{"formula": "Sn2GeMgO4", "case": "sheet, +1.6% uniaxial strain along a shortest lattice vector", "xc": "PBEsol", "remark": "doubtful", "EA [eV]": 2.13}
{"formula": "TiSn2S3Se3", "case": "sheet, -1% uniaxial strain along the shortest lattice vector", "xc": "r²SCAN", "remark": "doubtful", "EA [eV]": 6.00}
{"formula": "SnSb2S2Te2", "case": "sheet, both in-plane lattice constants changed by +0.5%", "xc": "PBEsol", "remark": "doubtful", "EA [eV]": 4.20}
{"formula": "Mo2SeS3", "case": "sheet, +1.6% uniaxial strain along the shortest lattice vector", "xc": "PBEsol", "EA [eV]": 4.15}
{"formula": "HfZrS2Se2", "case": "sheet, both in-plane lattice constants changed by +3%", "xc": "PBE", "remark": "doubtful", "EA [eV]": 5.07}
{"formula": "BN", "case": "sheet", "xc": "PW91", "EA [eV]": 1.28}
{"formula": "Zr2SSe3", "case": "sheet", "xc": "PBEsol", "EA [eV]": 5.24}
{"formula": "PbBr2", "case": "sheet", "xc": "PBEsol", "EA [eV]": 4.26}
{"formula": "Sc2Se2Te", "case": "sheet, both in-plane lattice constants changed by +1.2%", "xc": "PBE+SOC", "EA [eV]": 4.56}
{"formula": "ZrPtSSe3", "case": "sheet", "xc": "HSE06@PBE", "remark": "doubtful", "EA [eV]": 4.64}
{"formula": "InCl3", "case": "sheet", "xc": "PBEsol", "EA [eV]": 4.15}
{"formula": "In3Al2GaSe6", "case": "sheet, constrained to the In3Al2GaS6 lattice", "xc": "PBEsol", "remark": "doubtful", "EA [eV]": 4.19}